At the HSE06 + SOC level, Al0.3125Ga0.6875N/Al0.875Ga0.125N on AlN(0001) (remark: this method failed a lab check: barrier for holes) shows a hole barrier from the first layer into the second of 0.567 eV. At the r2SCAN+rVV10 with HSE06 band edges level, Fm-3m Ag(100) on Cmcm InPO4(011) (remark: this method failed a lab check: a barrier's change between two metals on one substrate) shows an electron barrier of 1.32 eV and a hole barrier of 3.21 eV. According to DFT-PBEsol, ordered Ni$_3$Sn$_{0.5}$Si$_{0.5}$ (P4/mmm) (partner: Cu(111)) has a work of adhesion to Cu(111) by PBEsol of 3.29 J/m², a wetting ratio with Cu(111) by PBEsol of 1.00 and an energy of the interface with Cu(111) by PBEsol of 0.27 J/m². According to r2SCAN+rVV10, Fm-3m Pt(111) on Pnnm Bi2O2S(110), fit 2 has a shortest distance across of 2.16 Å and an interface dipole of 1.79 eV. According to DFT (r2SCAN), N$_2$Ti$_4$Zn (R-3m) has a volume of 13 Å³ per atom. At the r2SCAN+rVV10 level, Fm-3m Pt(110) on C2/c SrAl4O7(001) shows a shortest distance across of 2.00 Å and an interface dipole of 0.252 eV. At the HSE06 + SOC level, a ZnCdSe (6.25% Zn)/CdMgSe (62.5% Cd) heterostructure on Zn$_{0.125}$Cd$_{0.875}$Se(001) shows an electron barrier from the first layer into the second of 0.402 eV, a hole barrier from the first layer into the second of 0.271 eV, a computed first layer's gap of 1.41 eV and a computed second layer's gap of 2.08 eV. According to r2SCAN+rVV10 with HSE06 band edges, AuSn$_4$(010) [Ccce] on ZrO$_2$(11-1) [P2$_1$/c], fit 2 (remark: this method failed a lab check: a barrier's change between two metals on one substrate) has an electron barrier of 1.24 eV and a hole barrier of 3.96 eV.